{"compound": "monoclinic Cr2Na3PaS6", "space_group": "#12", "method": "r2SCAN", "Cr–S nearest-neighbor distance [Å]": 2.55, "Pa–S nearest-neighbor distance [Å]": 2.67, "Na–S nearest-neighbor distance [Å]": 2.79}
{"compound": "trigonal CeNiNpO6", "space_group": "#163", "method": "r²SCAN+U", "Np 6d PDOS per atom integrated over occupied states": 1.6, "mean energy of the filled neptunium 6d states measured from the valence band edge [eV]": -3.67, "Np 5f PDOS per atom integrated over occupied states": 3.5, "mean energy of the filled neptunium 5f states measured from the valence band edge [eV]": -1.56, "O 2p PDOS per atom integrated over occupied states": 4.6, "mean energy of the filled oxygen 2p states measured from the valence band edge [eV]": -2.37}
{"compound": "Zr2Pd2P3", "space_group": "C2/m", "method": "r2SCAN", "⟨V_Bader⟩(Zr) [Å^3]": 13.6, "⟨V_Bader⟩(Pd) [Å^3]": 17.0, "⟨V_Bader⟩(P) [Å^3]": 18.8}
{"compound": "tetragonal AlGe3La2Zn4", "space_group": "#115", "method": "r2SCAN", "average La Bader charge [e]": 1.48, "average Zn Bader charge [e]": -0.23, "average Al Bader charge [e]": 0.58, "average Ge Bader charge [e]": -0.88}
{"compound": "cubic GeMnRuTa", "space_group": "#216", "method": "r²SCAN shifted to the HSE06 gap", "n(0)": 4.59, "electronic dielectric constant": 21.0, "refractive index at a wavelength of 589 nm": 5.69, "lowest photon energy with direct absorption coefficient α_dir ≥ 1 μm⁻¹ [eV]": 1.71, "calculated excess of the optical onset over the energy gap [eV]": 1.07, "lowest photon energy with direct absorption coefficient α_dir ≥ 10 μm⁻¹ [eV]": 2.21}
{"compound": "orthorhombic Ge2HfZn2", "space_group": "#63", "method": "r2SCAN", "interband imaginary permittivity ε″ at 0.5 eV": 48, "interband imaginary permittivity ε″ at 0.75 eV": 42, "interband imaginary permittivity ε″ at 1 eV": 51, "interband imaginary permittivity ε″ at 1.25 eV": 43, "interband imaginary permittivity ε″ at 1.5 eV": 39, "interband imaginary permittivity ε″ at 2 eV": 32}
{"compound": "orthorhombic BaKPSe4", "space_group": "#62", "method": "r²SCAN + spin-orbit coupling", "energy separation of the spin-split valence bands [meV]": 0.00, "valence-band linear Rashba/Dresselhaus spin-splitting coefficient [eV Å]": 0.00, "conduction-band spin splitting [meV]": 0.00, "SOC-induced spin-splitting parameter α (conduction band) [eV Å]": 0.00}
{"compound": "monoclinic O8RbSbV2", "space_group": "#12", "method": "r²SCAN shifted to the HSE06 gap", "refractive index at 589 nm nearly normal to the bc plane": 1.83, "b-axis refractive index at 589 nm": 1.84, "refractive index n for 589 nm light polarised at 8° to the c axis": 1.94}
{"compound": "orthorhombic NpRbTe3Zn", "space_group": "#63", "method": "r²SCAN+rVV10", "net spin moment [μB/atom]": 0.67}
{"compound": "orthorhombic K2MnNaO4", "space_group": "#70", "method": "r²SCAN+U", "hole effective mass along c [m0]": 9.0, "effective hole mass parallel to a [m0]": 21}
{"compound": "monoclinic O7Se2Th", "space_group": "#14", "method": "r2SCAN", "principal component of the electric field gradient at the thorium site [×10²¹ V/m²]": -22.3, "asymmetry parameter of the electric field gradient at Th": 0.28, "absolute value of eQV_zz/h at the thorium nucleus [MHz]": 1674, "Th NQR frequency ν_NQR (highest line) [MHz]": 495}
{"compound": "monoclinic LaNpO6Sr2", "space_group": "#14", "method": "r2SCAN", "enthalpy of formation [eV atom⁻¹]": -3.39}
{"compound": "rhombohedral C2CaLi2O6", "space_group": "#148", "method": "HSE06", "calculated smallest valence-to-conduction band separation at the same k-point [eV]": 7.09, "calculated band gap with SOC [eV]": 6.51}
{"compound": "orthorhombic CrO5Y2", "space_group": "#62", "method": "r²SCAN+U", "effective mass of electrons along the crystallographic c axis [m0]": 4.2, "electron m* (∥ b) [m0]": 29}
{"compound": "trigonal CaF6MgV", "space_group": "#163", "method": "r²SCAN+U", "⟨V_Bader⟩(Ca) [Å^3]": 12.0, "⟨V_Bader⟩(Mg) [Å^3]": 4.4, "⟨V_Bader⟩(V) [Å^3]": 10.5, "⟨V_Bader⟩(F) [Å^3]": 15.0}
{"compound": "CaLa3Se4", "space_group": "Cmmm", "method": "r²SCAN+rVV10", "rigidity modulus [GPa]": 37.2, "modulus of elasticity [GPa]": 94.8, "Poisson's ratio": 0.27, "density ρ [g cm⁻³]": 5.82, "bulk modulus [GPa]": 69.7, "universal anisotropy index (5G_V/GR + KV/KR − 6)": 2.2}
{"compound": "LaCo2Zn2", "space_group": "C2/m", "method": "r2SCAN", "net spin moment [μB/atom]": 0.00}
{"compound": "rhombohedral BrCl2Fr", "space_group": "#166", "method": "r²SCAN+rVV10", "mh* (ab plane) [m0]": 3.8, "hole effective mass along c [m0]": 1.7}
{"compound": "monoclinic Cr2K3ScSe6", "space_group": "#12", "method": "r2SCAN", "magnetic moment at the Cr site [μ_B]": 2.99}
{"compound": "tetragonal AuCu4Pd4", "space_group": "#139", "method": "r2SCAN", "N_4d(EF) of Pd in states/(eV·Pd atom)": 0.64, "N_3d(EF) of Cu in states/(eV·Cu atom)": 0.12, "N_5d(EF) of Au in states/(eV·Au atom)": 0.30}
{"compound": "Ti5Sb", "space_group": "P-62m", "method": "r2SCAN", "net spin magnetic moment including spin–orbit interaction [μB per formula unit]": 0.10}
{"compound": "orthorhombic AsBiCa3", "space_group": "#59", "method": "r²SCAN+rVV10", "Bi 6s PDOS per atom integrated over occupied states": 1.8, "mean energy of the filled bismuth 6s states measured from the valence band edge [eV]": -9.89, "Bi 6p PDOS per atom integrated over occupied states": 4.9, "mean energy of the filled bismuth 6p states measured from the valence band edge [eV]": -1.27, "As 4s PDOS per atom integrated over occupied states": 1.8, "mean energy of the filled arsenic 4s states measured from the valence band edge [eV]": -9.80}
{"compound": "tetragonal AlCRuY2", "space_group": "#123", "method": "r2SCAN", "Ru–C nearest-neighbor distance [Å]": 1.95, "Y–C nearest-neighbor distance [Å]": 2.48, "Y–Al nearest-neighbor distance [Å]": 3.15}
{"compound": "triclinic BiMg2Sn", "space_group": "#1", "method": "r²SCAN+rVV10", "volume [Å3/atom]": 28.5}